DFT results

At the TASK level, tetragonal Ga₂SSe₂ (space group I4₁md) shows a directionally averaged hole effective mass (harmonic mean) of 0.504 m_0.

According to PBEsol, rhombohedral AlO₆Sc₃ (space group R3̄) has a directionally averaged hole effective mass (harmonic mean) of 1.982 m_0, a G_VRH of 90.58 GPa, an E_Hill of 234.3 GPa, an elastic tensor component C11 of 332.8 GPa and an elastic tensor component C12 of 112.6 GPa.

At the r²SCAN level, tetragonal LiMgNaTe₂ (space group I4̄m2) shows a directionally averaged hole effective mass (harmonic mean) of 0.594 m_0.

At the r²SCAN level, monoclinic BeCdHgS₄Zn (space group Pm) shows a directionally averaged hole effective mass (harmonic mean) of 0.409 m_0, a G_VRH of 26.85 GPa, an E_Hill of 71.53 GPa, a Poisson's ratio (Hill) of 0.332 and a polycrystalline longitudinal elastic wave velocity vl of 4.566 km s⁻¹.

According to r²SCAN, Cs2Rb2AuIBr2 (space group Cmmm) (remark: doubtful: two programs disagree under PBEsol) has a directionally averaged hole effective mass (harmonic mean) of 1.802 m_0.

According to r²SCAN, monoclinic AlAs₂Ga₄InSb₄ (space group C2) (remark: doubtful: the gap is so narrow that the bands may be inverted) has a directionally averaged hole effective mass (harmonic mean) of 0.070 m_0.

According to mBJ, tetragonal ClHTl (space group I4/mmm) has a directionally averaged hole effective mass (harmonic mean) of 1.108 m_0.

At the WC level, trigonal Cs₃FH₂ (space group P3̄m1) shows a directionally averaged hole effective mass (harmonic mean) of 1.528 m_0.

At the optB88-vdW level, tetragonal C₈GeSi₇ (space group P4̄m2) shows a directionally averaged hole effective mass (harmonic mean) of 0.525 m_0.

According to LDA, Sr3AsClBr2 (space group P4/mmm) has a directionally averaged hole effective mass (harmonic mean) of 0.314 m_0, a G_VRH of 22.70 GPa, an E_Hill of 56.75 GPa, an elastic tensor component C11 of 96.03 GPa and an elastic tensor component C12 of 10.08 GPa.

According to r2SCAN+SOC, MgCd2ZnTe4 (space group R3m) has a directionally averaged hole effective mass (harmonic mean) of 0.222 m_0.

At the LDA level, NaLiSn2Br6 (space group R3) shows a directionally averaged hole effective mass (harmonic mean) of 1.145 m_0.

According to HSE06, LiMnCl6 (space group C2/m) (remark: doubtful) has a directionally averaged hole effective mass (harmonic mean) of 1.092 m_0.

According to LDA, rhombohedral AuK₃SSe (space group R3c) (remark: doubtful) has a directionally averaged hole effective mass (harmonic mean) of 2.788 m_0.

According to SCAN+rVV10, tetragonal Cs₂I₄Te (space group I4/mmm) has a directionally averaged hole effective mass (harmonic mean) of 3.654 m_0.

According to PBEsol, orthorhombic MgO₆PbTi₂ (space group Pmm2) (remark: doubtful) has a directionally averaged hole effective mass (harmonic mean) of 1.698 m_0.

At the r²SCAN level, monoclinic CdMgSe₃Zn (space group Cm) shows a directionally averaged hole effective mass (harmonic mean) of 0.392 m_0.

At the SG4 level, tetragonal Mg₂NaP₂Rb (space group P4mm) shows a directionally averaged hole effective mass (harmonic mean) of 0.694 m_0, a G_VRH of 16.39 GPa, an E_Hill of 40.42 GPa, an elastic tensor component C11 of 77.57 GPa and an elastic tensor component C12 of 6.47 GPa.

According to PBEsol, rhombohedral CNNaO (space group R3m) (at 7.5 GPa) has a directionally averaged hole effective mass (harmonic mean) of 1.908 m_0.

At the AM05 level, orthorhombic Mg₃SeSnTe₃ (space group Pmm2) shows a directionally averaged hole effective mass (harmonic mean) of 0.726 m_0.

At the r2SCAN+D4 level, tetragonal Ag₂BeSe₄Si (space group I4̄) (remark: doubtful) shows a directionally averaged hole effective mass (harmonic mean) of 0.475 m_0.

At the HSE06 level, rhombohedral AgGeP (space group R3m) (remark: doubtful) shows a directionally averaged hole effective mass (harmonic mean) of 0.341 m_0.

At the PBEsol level, tetragonal PbS₅Sr₄ (space group I4/mmm) shows a directionally averaged hole effective mass (harmonic mean) of 0.224 m_0, a G_VRH of 33.07 GPa, an E_Hill of 82.53 GPa, an elastic tensor component C11 of 97.96 GPa and an elastic tensor component C12 of 47.58 GPa.

According to TPSS, monoclinic Cd₃HgSSeTe₂ (space group Cm) has a directionally averaged hole effective mass (harmonic mean) of 0.112 m_0.

According to r²SCAN, cubic Cl₆CsFrTi (space group F4̄3m) (remark: doubtful) has a directionally averaged hole effective mass (harmonic mean) of 2.441 m_0.

According to LAK, cubic AlAuTi (space group F4̄3m) has a directionally averaged hole effective mass (harmonic mean) of 1.494 m_0.

At the r²SCAN level, tetragonal KNb₂O₆Rb (space group I4mm) (remark: doubtful) shows a directionally averaged hole effective mass (harmonic mean) of 1.506 m_0.

At the AM05 level, antiperovskite BiMg₃N shows a directionally averaged hole effective mass (harmonic mean) of 0.110 m_0.

According to PBEsol, AgGaGeO4 (space group I-4) (remark: doubtful) has a directionally averaged hole effective mass (harmonic mean) of 3.043 m_0.

According to PBEsol, orthorhombic NaSSeY (space group Cmmm) has a directionally averaged hole effective mass (harmonic mean) of 0.386 m_0, a G_VRH of 33.30 GPa, an E_Hill of 83.60 GPa, a Poisson's ratio (Hill) of 0.255 and a polycrystalline longitudinal elastic wave velocity vl of 5.054 km s⁻¹.

At the HLE17 level, rhombohedral CdGaSbSe (space group R3m) shows a directionally averaged hole effective mass (harmonic mean) of 0.084 m_0.

According to r²SCAN, K2CaGe2S4 (space group C2/m) (remark: doubtful) has a directionally averaged hole effective mass (harmonic mean) of 0.604 m_0.